Calculated properties

When CuVO₃ (C2/c, No. 15) is calculated with r2SCAN+U, the volume is 12.2 Å³/atom. We ran r2SCAN on ScPt₂Pb (Fm3̄m, No. 225) and found that its volume is 18.7 Å³/atom.